crystal  symmetry  system  functional  lowest Γ-point phonon frequency excluding acoustic modes (imaginary reported as negative) [cm^-1]  average κL at 300 K [W/m·K]  κL (⊥ c, 300 K) [W/m·K]  orientation-averaged phonon thermal conductivity at 300 K for isotopically pure material [W/m·K]
InAl2PAs2  I-4m2  uniaxially strained by -1% along [110]  PBEsol  61.60  16.57  19.41  16.59